Within HSE12, a Ga2Pd2Ba3(100) slab (space group Immm) (10.9 Å thin film) (remark: doubtful: it includes the strain energy of another functional's geometry) is found to have a surface energy of 0.6 J/m2.
a NiRh(100) slab (space group I41/amd) (5.4 Å thin film) was studied in DFT-LDA (remark: doubtful: it includes the strain energy of another functional's geometry), where its surface energy equals 2.9 J/m2.
Within vdW-DF2, a Cr7V(100) slab (space group I4/mmm) (10.0 Å thin film) (remark: doubtful: it includes the strain energy of another functional's geometry) is found to have a surface energy of 2.7 J/m2.
Within MEAM (force field), a Ni5V(100) slab (space group Cmmm) (7.0 Å thin film) is found to have a surface energy of 2.1 J/m2.
a Nb5Te4(101) slab (space group I4/m) (6.8 Å thin film) was studied in PET-OMat-S (machine-learned potential), where its surface energy equals 1.0 J/m2.
The (110) surface of NaAg2Cl3 (space group I4/mmm) (11.0 Å film) was studied in DFT-LDA (remark: doubtful: it includes the strain energy of another functional's geometry), where its surface energy equals 0.3 J/m2.
a Mo2WNb3(010) slab (space group Cm) (4.8 Å thin film) was studied in r2SCAN meta-GGA, where its surface energy equals 3.2 J/m2.
Within r2SCAN+SOC, a D019 SnTi3(10-10) slab (5.1 Å thin film) (remark: doubtful: it includes the strain energy of another functional's geometry) is found to have a surface energy of 1.6 J/m2.
an In2Cs2As2O(010) slab (space group C2/m) (8.7 Å thin film) was studied in SevenNet-l3i5+D3(BJ) (machine-learned potential), where its surface energy equals 0.5 J/m2.
Within r2SCAN meta-GGA, a Mo3Ta4(11-20) slab (space group R3m) (9.1 Å thin film) is found to have a surface energy of 2.8 J/m2.
Within HSEsol, a ZnCu5Au4(010) slab (space group C2/m) (7.7 Å thin film) (remark: doubtful: it includes the strain energy of another functional's geometry) is found to have a surface energy of 1.4 J/m2.
a Rh2Mg2Si(100) slab (space group P4/mbm) (9.1 Å thin film) was studied in HSE06 hybrid DFT (remark: doubtful: it includes the strain energy of another functional's geometry), where its surface energy equals 2.0 J/m2.
Within HSE06 hybrid DFT, a NiTlO3(001) slab (space group Pnma) (5.2 Å thin film) (remark: doubtful: it includes the strain energy of another functional's geometry) is found to have a surface energy of 0.8 J/m2.
Within optPBE-vdW, the (11-20) surface of Hf4SnC2Se (space group P-6m2) (5.0 Å film) (remark: doubtful: it includes the strain energy of another functional's geometry) is found to have a surface energy of 2.1 J/m2.
a Ni4PdCo2(11-20) slab (space group R3m) (5.0 Å thin film) was studied in r2SCAN meta-GGA (remark: doubtful: it includes the strain energy of another functional's geometry), where its surface energy equals 2.2 J/m2.
Within PET-MAD-S 1.6+D3(BJ) (machine-learned potential), the (100) surface of CsKS (space group P4/nmm) (15.1 Å film) is found to have a surface energy of 0.4 J/m2.
a GaCu2Ti3(110) slab (space group P4/mmm) (7.9 Å thin film) was studied in PET-MAD-S 1.6 (machine-learned potential), where its surface energy equals 1.8 J/m2.
The (001) surface of BaSrGe3 (space group Cmcm) (4.2 Å film) was studied in r2SCAN meta-GGA, where its surface energy equals 0.6 J/m2.
Within HSE06 hybrid DFT, the (10-11) surface of PtPd2Te6 (space group R-3) (11.3 Å film) (remark: doubtful: it includes the strain energy of another functional's geometry) is found to have a surface energy of 0.5 J/m2.
Within HSE06 hybrid DFT, a Ni2IrSb6(10-11) slab (space group P-31m) (11.3 Å thin film) (remark: doubtful: it includes the strain energy of another functional's geometry) is found to have a surface energy of 0.9 J/m2.
The (110) surface of MgRhNiIn (space group F-43m) (6.6 Å film) was studied in r2SCAN meta-GGA, where its surface energy equals 1.4 J/m2.
an Al3ZnSc3Si2(10-10) slab (space group P-62m) (11.6 Å thin film) was studied in MACE-MPA-0 (machine-learned potential), where its surface energy equals 1.4 J/m2.
a MgBa2AsSb(100) slab (space group Cmc21) (4.7 Å thin film) was studied in HSE06 hybrid DFT, where its surface energy equals 0.5 J/m2.
Within SOGGA, a Cu8Ag(0001) slab (space group R-3) (6.3 Å thin film) (remark: doubtful: it includes the strain energy of another functional's geometry) is found to have a surface energy of 1.8 J/m2.
a Cu3ZrHf(010) slab (space group Cmcm) (12.6 Å thin film) was studied in vdW-DF3-opt2 (remark: doubtful: it includes the strain energy of another functional's geometry), where its surface energy equals 2.0 J/m2.
Within MACE-MPA-0 (machine-learned potential), the (110) surface of Ti2Ru3Ni2Al3 (space group C2/m) (8.0 Å film) is found to have a surface energy of 2.2 J/m2.
an AuRh2Zr2(100) slab (space group P4/mbm) (11.0 Å thin film) was studied in PET-OMAD-S (machine-learned potential) (remark: doubtful: the cells may differ in a second way, such as a distortion that only some of them made, so their differences needn't come from the stated change), where its surface energy equals 1.9 J/m2.
Within DFT (PBEsol), the (11-20) surface of FeCo4Ni (space group P3m1) (6.1 Å film) is found to have a surface energy of 2.8 J/m2.
Within r2SCAN+SOC, a RhTa(001) slab (space group P2/m) (11.3 Å thin film) is found to have a surface energy of 2.3 J/m2.
a PdRh4(001) slab (space group Immm) (20.2 Å thin film) was studied in r2SCAN+D3(BJ), where its surface energy equals 3.2 J/m2.
The (001) surface of SiN2 (space group Pa-3) (11.1 Å film) was studied in rSCAN, where its surface energy equals 2.5 J/m2.
a SrLi2Na2P2(11-20) slab (space group R-3m) (4.4 Å thin film) was studied in SCAN+rVV10 (remark: doubtful: it includes the strain energy of another functional's geometry), where its surface energy equals 0.7 J/m2.